DFT results

[r²SCAN] monoclinic Rb2KIrF6 (C2/m, monoclinic): me* = 3.60 m_e